TiNbCo₆ (#187), niobium-site tungsten, 1 out of 6; optPBE-vdW (remark: doubtful: it includes the strain energy of another functional's geometry); ΔE_sub 0.19 eV
AgZn₃InS₅ (#1), zinc-site cadmium (site 1 of 6), 1 out of 12; mBEEF (remark: doubtful: it includes the strain energy of another functional's geometry); ΔE_sub 0.35 eV
ferroelectric lithium metaniobate, lithium-site bismuth, 1 out of 8; SevenNet-0 (machine-learned potential); ΔE_sub 3.85 eV
ordered HgSe₀.₅Te₀.₅ (#160), mercury-site silver (next to 4 Te), 1 out of 16; HSE06 (remark: doubtful: it includes the strain energy of another functional's geometry); ΔE_sub 0.60 eV
GaAs (gallium monoarsenide) (#136), arsenic-site tin, 1 out of 16; MACE-MPA-0 (machine-learned potential); ΔE_sub 1.04 eV
SbSeCl, I substituting for Cl in a sheet, 1 in 12; r²SCAN; ΔE_sub 0.51 eV
Heusler VNi₂Al, aluminum-site mercury, 1 out of 8; HSE06 (remark: doubtful: it includes the strain energy of another functional's geometry); ΔE_sub 2.01 eV
Sc₂VNi₉ (#123), vanadium-site zirconium, 1 out of 4; GAM (remark: doubtful: it includes the strain energy of another functional's geometry); ΔE_sub -0.60 eV
ordered Mg₀.₄Hg₀.₂Zn₀.₄Se (#119), selenium-site iodine (next to 4 Mg), 1 out of 25; PET-OMat-S+D3(BJ) (machine-learned potential); ΔE_sub 0.61 eV
ordered Mg₀.₅Zn₀.₅S₀.₆₂₅Te₀.₃₇₅ (#156), tellurium-site arsenic (site 3 of 3), 1 out of 9; HSE06 (remark: doubtful: it includes the strain energy of another functional's geometry); ΔE_sub 1.45 eV
Hg₅ZnS₃Se₃ (#156), sulfur-site chlorine (site 3 of 3), 1 out of 9; r2SCAN+SOC (remark: doubtful: it includes the strain energy of another functional's geometry); ΔE_sub -0.15 eV
stannite CZGeSe, germanium-site gallium, 1 out of 4; LDA (remark: doubtful: it includes the strain energy of another functional's geometry); ΔE_sub -0.87 eV
ZrAg5 (C2/m), Cu substituting for Ag (next to 12 Ag), 1 in 30; PET-OMAD-S (machine-learned potential); ΔE_sub 0.36 eV
Co2B (I4/mcm), Al substituting for B, 1 in 8; PBEsol; ΔE_sub 1.79 eV
Pd₄Ni₂Ge₂Si (#38), palladium-site gold (site 1 of 3), 1 out of 16; optB88-vdW (remark: doubtful: it includes the strain energy of another functional's geometry); ΔE_sub 0.91 eV
LaPd₉In₂ (#123), indium-site magnesium, 1 out of 4; PBEsol; ΔE_sub 0.04 eV
PbSn2HgTe4 (Pmmm), Sb substituting for Sn, 1 in 8; r²SCAN (remark: doubtful: the cells may differ in a second way, such as a distortion that only some of them made, so their differences needn't come from the stated change); ΔE_sub 0.49 eV
CaRhN (#131), rhodium-site gallium, 1 out of 8; mBEEF (remark: doubtful: it includes the strain energy of another functional's geometry); ΔE_sub 0.65 eV
Ba₂Ir₃AgSn₄ (#21), tin-site lead (site 1 of 3), 1 out of 12; MACE-MPA-0 (machine-learned potential); ΔE_sub 0.80 eV
Ba₃ScZr₂O₉ (#164), barium-site strontium (site 2 of 2), 1 out of 6; HSE06; ΔE_sub 0.23 eV
Y2IrRh3Ge4 (C222), In substituting for Ge (next to 1 Ge and 4 Rh), 1 in 12; r²SCAN; ΔE_sub 1.16 eV
Na₅NpO₆ (#12), oxygen-site nitrogen (site 1 of 2), 1 out of 18; r²SCAN; ΔE_sub 5.23 eV
WCo₄Al (#164), cobalt-site manganese (site 2 of 3), 1 out of 24; PBEsol (remark: doubtful); ΔE_sub -0.29 eV
fergusonite lanthanum orthoniobate, lanthanum-site strontium, 1 out of 4; PBEsol; ΔE_sub 4.16 eV